Within PBEsol on HSE06 geometries, germanium at the nitrogen position (GeN) in wurtzite GaN (P6₃mc) (charge 0, spin 1/2, about C1 symmetry, nucleus: Ga with 3 N at 1.91 to 1.93 Å and 1 Ge at 2.33 Å, 2.33 Å from the atom with the most spin) (remark: the isotropic part lacks core polarization) is found to have a Fermi contact term for ⁶⁹Ga of 197 MHz and a ⁶⁹Ga anisotropic hyperfine parameter b (A∥ = a + 2b) of 55.6 MHz.